First-principles data

Formula  Space group  System  Theory  Remark  Result
Ca5CrN5  Pbcm  -  HSE  -  theoretical band gap 1.72 eV
Ti2Ta6V  C2/m  -  r²SCAN  -  formation energy 0.05 eV per atom
CdSnAsP  R3m  -  r²SCAN+rVV10  -  plasma frequency 0.49 eV; rms Fermi velocity 2.38 ×10⁵ m/s; resistivity times mean free path 563 ×10⁻¹⁶ Ω m²; lowest plasma frequency 0.32 eV; highest plasma frequency 0.56 eV; resistivity times mean free path along best axis 453 ×10⁻¹⁶ Ω m²
PdGaAl  I4mm  -  r²SCAN  -  theoretical band gap 0.00 eV
Ba2TeSe  R-3m  -  r²SCAN+rVV10  -  theoretical band gap 1.96 eV
Sc2Ni9Al  P4/mmm  -  r²SCAN  -  mean Bader charge (Sc) 1.50 e; mean Bader charge (Ni) -0.56 e; mean Bader charge (Al) 2.00 e
PtAsS4  C2/m  -  r²SCAN+rVV10  metallic, and in good metals electrons carry most of the heat  bulk over shear modulus 1.91; longitudinal sound speed 3.55 km/s; transverse sound speed 1.97 km/s; mean sound speed 2.20 km/s; Debye temperature 241 K; minimum lattice thermal conductivity 0.57 W/(m K)
RbPr2CuS4  Cmcm  -  r²SCAN+rVV10  -  electron mass (along a) 0.32 m_e; electron mass (along b) 0.88 m_e; electron mass (along c) 2.1 m_e
SrZnNi2F8  Cmmm  -  r²SCAN+U  -  mean Bader basin volume (Sr) 16.1 Å³; mean Bader basin volume (Zn) 8.7 Å³; mean Bader basin volume (Ni) 9.5 Å³; mean Bader basin volume (F) 14.1 Å³
KLa2CuSe4  Cmcm  -  r²SCAN+rVV10  -  volume 28.4 Å³ per atom
Pd13Tl9  P-3m1  -  r²SCAN  -  mean Bader charge (Pd) -0.23 e; mean Bader charge (Tl) 0.33 e
La2NiGa  P21/m  -  r²SCAN  -  colour CIELAB (L*) 79; colour CIELAB (a*) -2; colour CIELAB (b*) 1; colour CIELAB (C*) 2
SrCr2P2  I4/mmm  -  r²SCAN  -  shear modulus 38.5 GPa; Young's modulus 96.3 GPa; Poisson ratio 0.25; density 4.46 g/cm³; hydrostatic bulk modulus 64.4 GPa; universal anisotropy index 0.26
LiSmGe2  Pnma  -  r²SCAN  -  wavelength (dip in reflectance) 690 nm; reflectance (dip in reflectance) 44 %
K3GdF6  P21/c  -  r²SCAN  -  theoretical least direct gap 6.45 eV
BaZnGa  P-1  -  r²SCAN  -  mean interband ε2 from 800 to 2500 nm 20
Y2MgIrO6  R3  -  r²SCAN  -  energy above hull 95 meV/atom; cohesive energy 6.15 eV/atom; density 6.84 g/cm³; formation energy with spin-orbit coupling -2.750 eV/atom; cohesive energy with spin-orbit coupling 6.08 eV/atom
CaAl2Si2  P-3m1  -  r²SCAN  -  electrons per atom (filled shells, Al 3p) 2.0; band centre from the Fermi level (filled shells, Al 3p) -4.57 eV; electrons per atom (filled shells, Si 3p) 3.5; band centre from the Fermi level (filled shells, Si 3p) -2.74 eV
C24H18CuN8O2  P-1  -  r²SCAN+rVV10  -  bulk modulus 17 GPa
YMnS3  Pnma  -  r²SCAN  -  resistivity times mean free path along worst axis 396 ×10⁻¹⁶ Ω m²; spin polarisation of current 100 %
La2Au4ZnBi  P-3m1  -  r²SCAN  -  colour CIELAB (L*) 79; colour CIELAB (a*) -4; colour CIELAB (b*) 7; colour CIELAB (C*) 7
RbK5O3  C2/m  -  r²SCAN+rVV10  -  mean electron effective mass 0.42 electron masses
RbLuP2O7  P21/c  -  r²SCAN  -  distance to the next valence band 0.00 eV
Sr5Cd4In  P4/mmm  -  r²SCAN  -  volume 33.1 Å³ per atom
C9H12O3  P-1  -  r²SCAN with spin–orbit coupling  -  valence spin splitting 0.00 meV; valence spin splitting coefficient α 0.00 eV Å; conduction spin splitting 0.00 meV; conduction spin splitting coefficient α 0.00 eV Å
Ac2MnFeO6  Cmmm  -  r²SCAN+U  -  field gradient Vzz (Mn) 5.37 ×10²¹ V/m²; field gradient's asymmetry (Mn) 0.90; quadrupole coupling size (Mn) 42.9 MHz; highest NQR line (Mn) 11.5 MHz; field gradient Vzz (Fe) 4.49 ×10²¹ V/m²; field gradient's asymmetry (Fe) 0.54
Er2Ti3Si4  P41212  -  r²SCAN  -  states at the Fermi level 0.62 per eV per atom
Sr4BiSbO  I4mm  121Sb Mössbauer spectroscopy  r²SCAN+rVV10  -  isomer shift against InSb (Sb) 1.67 mm/s; quadrupole coupling (Sb) 1.19 mm/s; field gradient Vzz (Sb) -2.71 ×10²¹ V/m²; field gradient's asymmetry (Sb) 0.00
SrZnOSe  Pnma  -  r²SCAN  -  electron density of states mass 0.25 m_e; effective density of conduction states at 300 K 3.1e+18 per cm³; distance to the next conduction band 1.00 eV; hole mass 0.66 m_e; hole density of states mass 0.99 m_e; effective density of valence states at 300 K 2.5e+19 per cm³
C17H13F5N2O2  P-1  -  r²SCAN+rVV10  -  electrons per atom (filled shells, C 2p) 2.6; band centre from the valence band top (filled shells, C 2p) -5.20 eV; electrons per atom (filled shells, H 1s) 0.7; band centre from the valence band top (filled shells, H 1s) -5.65 eV; electrons per atom (filled shells, O 2p) 4.7; band centre from the valence band top (filled shells, O 2p) -3.19 eV
Sc4As3Te  Cmmm  -  r²SCAN  -  elastic constant (C11) 159 GPa; elastic constant (C12) 31.1 GPa; elastic constant (C13) 66.7 GPa; elastic constant (C22) 198 GPa; elastic constant (C23) 31.2 GPa; elastic constant (C33) 160 GPa
Rb2NaMgF6  Fm-3m  -  r²SCAN  -  states at the Fermi level 0.97 per eV per atom